Simulation summary

RPBE gives substitutional P on Si sites at the (114)[1-10] symmetric tilt grain boundary of C11b-MoSi2 (A = 0.81 nm² per solute) (remark: not checked against measurements) a ΔE_seg for the lowest-energy segregation site, bulk MoSi2 substitutional reference (negative = attractive) of -0.39 eV.